monoclinic ZrO2 [P21/c], Nb on Zr's site next to a vacancy of O, charge -2, spin 1/2, on the O site with 4 Zr at a mean 2.21 Å, about C1 symmetry, nucleus: Nb with 6 O at 2.07 to 2.36 Å, part of the defect and with the most spin; PBEsol on HSE06 geometries (remark: transition-metal guests' couplings missed their lab check; the orbital term is left out, and may be large); axial ⁹³Nb hyperfine coupling b (A∥ = a + 2b): -60.1 MHz
m-HfO$_2$, tin–niobium complex (Sn$_\text{Hf}$–Nb$_\text{Hf}$), charge 0, spin 1/2, about C1 symmetry, nucleus: Nb with 7 O at 1.98 to 2.27 Å, part of the defect and with the most spin; DD-PBE0 on HSE06 geometries (remark: transition-metal guests' couplings missed their lab check; the orbital term is left out, and may be large); axial ⁹³Nb hyperfine coupling b (A∥ = a + 2b): 109 MHz